Computed values

Crystal & Symmetry & Method & Line resistivity at 8 nm linewidth and 300 K (square cross-section) [μΩ-cm] \\
\hline
LaNiP & P63/mmc & DFT-PBEsol & 46.2 \\
Li$_{2}$NaS & #164 & DFT-PBEsol & 46.7 \\
KIr2As2 & I4/mmm & DFT-PBEsol & 47.5 \\
Au$_{2}$Th & #191 & DFT-PBEsol & 25.7 \\
CrB-type GeY & - & DFT-PBEsol & 18.5 \\
BiPoTh & #139 & DFT-PBEsol & 40.1 \\
SeSnTh & #129 & DFT-PBEsol & 31.4 \\
AlGeK & #129 & DFT-PBEsol & 87.5 \\
Th3Al3Si & Imm2 & DFT-PBEsol & 42.7 \\
B$_{2}$Rh$_{2}$Sr & #139 & DFT-PBEsol & 46.9 \\
CaRh2 & Fd-3m & DFT-PBEsol & 96.5 \\
AlB2-type B$_{2}$Ti & #191 & DFT-PBEsol & 31.1 \\
CaH$_{2}$Pd & #123 & DFT-PBEsol & 9.8 \\
Cl$_{2}$Th & #164 & DFT-PBEsol & 26.5 \\
In$_{2}$LiMg$_{3}$ & #123 & DFT-PBEsol & 13.0 \\
GeSnY & #63 & DFT-PBEsol & 22.5 \\